First-principles data

A Zn atom (bonded to 4 O; 2.46 Å from the defect) at an O vacancy holding two H (charge +2; as one H on metal and a hydroxyl; the missing O was bonded to 1 Ga and 3 Zn; nearest metals Ga at 1.8 Å, Zn at 1.9 Å, Zn at 2.5 Å, Ga at 3.2 Å and Zn at 3.2 Å) in non-crystalline Ga-Zn oxide of metal composition Ga:Zn = 1:5 was studied in LAK on r²SCAN geometries (remark: such values missed their lab check; a learned potential made the glass), where its quadrupole coupling C_Q of ⁶⁷Zn equals -27.8 MHz. A Zn atom (bonded to 3 O; to 4 O without the defect; 1.48 Å from the defect) at an O vacancy (charge 0; the missing O was bonded to 1 Ga and 2 Zn; nearest metals Ga at 1.4 Å, Zn at 1.5 Å, Zn at 2.1 Å, Zn at 3.1 Å and In at 3.5 Å) in amorphous In-Ga-Zn oxide (In:Ga:Zn = 2:1:3) was studied in LAK on r²SCAN geometries (remark: such values missed their lab check; a learned potential made the glass; the sign means little, as η is near 1), where its quadrupole coupling C_Q of ⁶⁷Zn equals -18.6 MHz. Within HSE06 on r²SCAN geometries, a Zn atom (bonded to 4 O; 2.78 Å from the defect) at an O vacancy with one H 3.8 Å away (charge -1; as H on metal; the missing O was bonded to 1 Ga and 2 Zn; the metals nearest to the vacant site are In at 1.6 Å, In at 1.8 Å, Zn at 1.9 Å, Zn at 3.5 Å and In at 3.6 Å) in a-In–Ga–Zn–O with cation ratio In:Ga:Zn = 5:1:3 (remark: such values missed their lab check; a learned potential made the glass; it may ionize in a larger cell; metals trap two of the electrons, and in HSE06 such forms are almost never as stable as charge +1) is found to have a quadrupole coupling C_Q of ⁶⁷Zn of 26.0 MHz. Within LAK on r²SCAN geometries, a Zn atom (bonded to 4 O; 3.72 Å from the defect) at interstitial H (charge -1; as a hydroxyl; nearest metals Zn at 2.3 Å, Zn at 2.3 Å, Zn at 2.5 Å, Zn at 2.5 Å and In at 2.6 Å) in non-crystalline In-Zn oxide of metal composition In:Zn = 1:5 (remark: such values missed their lab check; a learned potential made the glass; it may ionize in a larger cell; metals trap two of the electrons, and in HSE06 such forms are almost never as stable as charge +1) is found to have a quadrupole coupling C_Q of ⁶⁷Zn of 22.5 MHz. Within HSE06 on r²SCAN geometries, a Zn atom (bonded to 4 O; 3.54 Å from the defect) at an O vacancy (charge +2; the missing O was bonded to 1 Ga and 2 Zn; nearest metals Zn at 2.0 Å, Ga at 2.0 Å, Zn at 2.2 Å, Ga at 3.2 Å and Zn at 3.2 Å) in non-crystalline Ga-Zn oxide of metal composition Ga:Zn = 1:2 (remark: such values missed their lab check; a learned potential made the glass; includes a lasting rearrangement of the glass; the sign means little, as η is near 1) is found to have a quadrupole coupling C_Q of ⁶⁷Zn of -28.7 MHz. A Zn atom (bonded to 5 O; 2.82 Å from the defect) at an O vacancy holding one H (charge -1; as H on metal; the missing O was bonded to 2 Ga and 1 Zn; nearest metals Ga at 1.5 Å, Ga at 1.6 Å, Zn at 2.0 Å, Ga at 3.5 Å and Zn at 3.5 Å) in a-In–Ga–Zn–O with cation ratio In:Ga:Zn = 1:3:2 was studied in LAK on r²SCAN geometries (remark: such values missed their lab check; a learned potential made the glass; metals trap two of the electrons, and in HSE06 such forms are almost never as stable as charge +1), where its quadrupole coupling C_Q of ⁶⁷Zn equals -24.9 MHz. A Zn atom (bonded to 5 O; to 4 O without the defect; 3.07 Å from the defect) at an O vacancy with one H 4.1 Å away (charge -1; as H on metal; the missing O was bonded to 3 In and 1 Ga; the metals nearest to the vacant site are In at 1.6 Å, In at 1.7 Å, In at 2.5 Å, In at 3.3 Å and In at 3.4 Å) in a-In–Ga–Zn–O with cation ratio In:Ga:Zn = 4:1:1 was studied in HSE06 on r²SCAN geometries (remark: such values missed their lab check; a learned potential made the glass; it may ionize in a larger cell; metals trap two of the electrons, and in HSE06 such forms are almost never as stable as charge +1), where its quadrupole coupling C_Q of ⁶⁷Zn equals -27.7 MHz. A Zn atom (bonded to 5 O; 3.17 Å from the defect) at an O vacancy holding one H (charge +1; as H on metal; the missing O was bonded to 1 In and 3 Zn; nearest metals Zn at 1.7 Å, Zn at 2.2 Å, In at 2.2 Å, Zn at 2.5 Å and Zn at 3.2 Å) in non-crystalline In-Zn oxide of metal composition In:Zn = 1:3 was studied in HSE06 on r²SCAN geometries (remark: such values missed their lab check; a learned potential made the glass), where its quadrupole coupling C_Q of ⁶⁷Zn equals 16.9 MHz. Within LAK on r²SCAN geometries, a Zn atom (bonded to 4 O; 3.41 Å from the defect) at an O vacancy (charge 0; the missing O was bonded to 1 In and 3 Zn; nearest metals Zn at 1.5 Å, Zn at 1.7 Å, Zn at 1.8 Å, In at 2.8 Å and In at 2.9 Å) in non-crystalline In-Zn oxide of metal composition In:Zn = 1:2 (remark: such values missed their lab check; a learned potential made the glass; the sign means little, as η is near 1) is found to have a quadrupole coupling C_Q of ⁶⁷Zn of -11.4 MHz. Within HSE06 on r²SCAN geometries, a Zn atom (bonded to 4 O; 3.79 Å from the defect) at an O vacancy (charge 0; the missing O was bonded to 1 In, 1 Ga and 1 Zn; nearest metals Ga at 1.7 Å, Zn at 1.8 Å, Zn at 2.6 Å, In at 2.9 Å and Ga at 3.7 Å) in a-In–Ga–Zn–O with cation ratio In:Ga:Zn = 2:1:2 (remark: such values missed their lab check; a learned potential made the glass) is found to have a quadrupole coupling C_Q of ⁶⁷Zn of 23.7 MHz. A Zn atom (neighbours O at 1.97, 1.99, 2.05, 2.09 and 2.43 Å; nearest metal In at 2.91 Å; 3.1 Å from the defect) at an O vacancy (charge +2; the missing O was bonded to 2 In and 1 Zn; nearest metals Zn at 1.5 Å, In at 2.1 Å, Zn at 2.7 Å, In at 2.9 Å and Zn at 3.1 Å) in non-crystalline In-Zn oxide of metal composition In:Zn = 2:1 was studied in LAK on r²SCAN geometries (remark: such values missed their lab check; a learned potential made the glass; the sign means little, as η is near 1), where its quadrupole coupling C_Q of ⁶⁷Zn equals -15.5 MHz and its field-gradient asymmetry η equals 0.94. A Zn atom (bonded to 4 O; 3.77 Å from the defect) at interstitial H (charge +1; as a hydroxyl; nearest metals Zn at 2.3 Å, Ga at 2.6 Å, Ga at 2.7 Å, In at 2.9 Å and Zn at 2.9 Å) in a-In–Ga–Zn–O with cation ratio In:Ga:Zn = 1:1:4 was studied in HSE06 on r²SCAN geometries (remark: such values missed their lab check; a learned potential made the glass), where its quadrupole coupling C_Q of ⁶⁷Zn equals -22.4 MHz. Within r2SCAN, a Zn atom (bonded to 3 O and 1 H; to 4 O without the defect; 1.80 Å from the defect) at an O vacancy holding one H (charge -1; as H on metal; the missing O was bonded to 1 Ga and 3 Zn; nearest metals Zn at 1.6 Å, Zn at 1.8 Å, Ga at 1.9 Å, Zn at 2.0 Å and In at 3.4 Å) in amorphous InGaZnO4 (remark: such values missed their lab check; a learned potential made the glass; metals trap two of the electrons, and in HSE06 such forms are almost never as stable as charge +1; the sign means little, as η is near 1) is found to have a quadrupole coupling C_Q of ⁶⁷Zn of 20.4 MHz and a field-gradient asymmetry η of 0.97. Within LAK on r²SCAN geometries, a Zn atom (bonded to 4 O; 3.68 Å from the defect) at interstitial H (charge +1; as a hydroxyl; nearest metals Ga at 2.4 Å, Ga at 2.4 Å, Zn at 2.4 Å, Ga at 2.8 Å and Zn at 3.1 Å) in a-In–Ga–Zn–O with cation ratio In:Ga:Zn = 1:4:1 (remark: such values missed their lab check; a learned potential made the glass) is found to have a quadrupole coupling C_Q of ⁶⁷Zn of 28.9 MHz. Within LAK on r²SCAN geometries, a Zn atom (bonded to 3 O; to 4 O without the defect; 2.53 Å from the defect) at interstitial H (charge -1; as a hydroxyl; nearest metals Zn at 2.5 Å, In at 2.6 Å, In at 2.8 Å, Zn at 2.8 Å and In at 3.5 Å) in non-crystalline In-Zn oxide of metal composition In:Zn = 1:1 (remark: such values missed their lab check; a learned potential made the glass; it may ionize in a larger cell; metals trap two of the electrons, and in HSE06 such forms are almost never as stable as charge +1; includes a lasting rearrangement of the glass) is found to have a quadrupole coupling C_Q of ⁶⁷Zn of 49.4 MHz. A Zn atom (bonded to 4 O at 1.90 to 2.02 Å) in non-crystalline Ga-Zn oxide of metal composition Ga:Zn = 2:1 (quenched structure 4, no defects) was studied in HSE06 on r²SCAN geometries (remark: such values missed their lab check; a learned potential made the glass), where its quadrupole coupling C_Q of ⁶⁷Zn equals 12.4 MHz.